DFT results

PET-OMat-S (machine-learned potential) predicts that ordered NiGe<sub>0.5</sub>Si<sub>0.5</sub> [#26] (remark: without LO-TO splitting) has a highest zone-center phonon frequency of 363 cm⁻¹.

PET-OMat-S (machine-learned potential) predicts that TiTaGe<sub>2</sub>Si<sub>2</sub> [#22] (remark: without LO-TO splitting) has a highest zone-center phonon frequency of 359 cm⁻¹.

PET-OMat-S (machine-learned potential) gives YIrCoSi<sub>2</sub> [#119] (remark: without LO-TO splitting) a highest zone-center phonon frequency of 447 cm⁻¹.

MACE-MPA-0 (machine-learned potential) gives VMnB<sub>2</sub> [#38] (remark: without LO-TO splitting) a highest zone-center phonon frequency of 704 cm⁻¹.

PET-OMat-S (machine-learned potential) gives HfZrN2 [Pmmn] (remark: without LO-TO splitting) a highest zone-center phonon frequency of 626 cm⁻¹.

PBE predicts that Hf3TiCN3 [P4mm] (remark: without LO-TO splitting) has a highest zone-center phonon frequency of 603 cm⁻¹.

EAM (force field) predicts that CoNiAl [P3m1] (remark: without LO-TO splitting) has a highest zone-center phonon frequency of 346 cm⁻¹.

PET-MAD-S 1.6 (machine-learned potential) predicts that WTiO4 [Cmmm] (remark: without LO-TO splitting) has a highest zone-center phonon frequency of 694 cm⁻¹.

MACE-MPA-0 (machine-learned potential) gives ordered Mg<sub>0.5</sub>Zn<sub>0.5</sub>Se [#160] (remark: without LO-TO splitting) a highest zone-center phonon frequency of 277 cm⁻¹.

MACE-MPA-0 (machine-learned potential) predicts that W6Mo [R-3] (remark: without LO-TO splitting) has a highest zone-center phonon frequency of 222 cm⁻¹.

PBEsol gives InGaAsBi [#160] (remark: without LO-TO splitting) a highest zone-center phonon frequency of 234 cm⁻¹.

rigid-ion Morse (force field) predicts that ScAlO<sub>3</sub> (scandium orthoaluminate) [#161] (remark: without LO-TO splitting) has a highest zone-center phonon frequency of 827 cm⁻¹.